First-principles data

formula & space group & system & theory & remark & surface energy [J/m²] \\
\hline
Sc$_{2}$PAs & R$\bar{3}$m & (11$\bar{2}$0) face, 9.4 Å film & MACE-MPA-0 (machine-learned potential) & - & 1.42 \\
SrAg2Te2 & P-3m1 & (10-11) surface, 10.6 Å film & r2SCAN meta-GGA & - & 0.22 \\
LaPt2Ge & Pnma & (100) surface, 7.6 Å film & r2SCAN meta-GGA & - & 1.36 \\
Au$_{2}$AgZn$_{4}$ & R$\bar{3}$m & (0001) face, 13.8 Å film & r2SCAN meta-GGA & - & 0.92 \\
Nb$_{2}$IrAl$_{3}$ & P6$_{3}$/mmc & (10$\bar{1}$0) face, 13.4 Å film & r2SCAN+SOC & - & 1.93 \\
B2 LuCd & - & (110) face, 12.8 Å film & r2SCAN meta-GGA & - & 1.16 \\
BiGaO$_{3}$ & P2$_{1}$/c & (001) face, 11.3 Å film & HSE06 hybrid DFT & - & 0.39 \\
Si2CGe & Fmm2 & (110) surface, 6.5 Å film & DFT (PBEsol) & - & 1.20 \\
TiNb$_{2}$C$_{2}$ & C2/c & (110) face, 17.8 Å film & SG4 & doubtful: it includes the strain energy of another functional's geometry & 3.49 \\
Hf$_{6}$MoAl & I4/mmm & (100) face, 6.8 Å film & r2SCAN meta-GGA & - & 1.90 \\
Zr6AlAs2 & P-62m & (10-10) surface, 6.3 Å film & HSE06 hybrid DFT & doubtful: it includes the strain energy of another functional's geometry & 1.79 \\
Sr$_{3}$RhIn$_{3}$Sn$_{2}$ & P$\bar{6}$2m & (10$\bar{1}$0) face, 6.7 Å film & r2SCAN+SOC & doubtful: it includes the strain energy of another functional's geometry & 0.76 \\
GaAlP$_{2}$ & P2$_{1}$/m & (001) face, 12.9 Å film & r2SCAN meta-GGA & - & 0.41 \\
In2Ga3P5 & I-4m2 & (100) surface, 7.9 Å film & HSEsol+SOC & doubtful: it includes the strain energy of another functional's geometry & 0.83 \\
ZrIr & Cmcm & (001) face, 4.3 Å film & DFT (PBEsol) & - & 1.98 \\
InAlAsSb & Pmn2$_{1}$ & (110) face, 7.5 Å film & SCAN+rVV10 & doubtful: it includes the strain energy of another functional's geometry & 0.60 \\
Ta2VFe3 & P63/mmc & (10-10) surface, 4.2 Å film & DFT (PBEsol) & - & 3.44 \\
FePd2Cu & I4/mmm & (100) surface, 5.8 Å film & DFT (PBEsol) & - & 2.08 \\
ZrNi5B2 & Immm & (100) surface, 5.1 Å film & HSE03 & doubtful: it includes the strain energy of another functional's geometry & 2.50 \\
Cs$_{2}$SeCl$_{6}$ & Fm$\bar{3}$m & (110) face, 14.5 Å film & HSE06 hybrid DFT & - & 0.08 \\
InAl2N3 & Cc & (010) surface, 4.9 Å film & HSE06 hybrid DFT & - & 2.04 \\
V11Mo & Immm & (001) surface, 19.0 Å film & DFT-LDA & doubtful: it includes the strain energy of another functional's geometry & 2.90 \\
Nb$_{8}$Mn & I4/mmm & (100) face, 14.5 Å film & optPBE-vdW & doubtful: it includes the strain energy of another functional's geometry & 2.42 \\
β-MoGe$_{2}$ & - & (100) face, 9.9 Å film & DFT (PBEsol) & - & 2.21 \\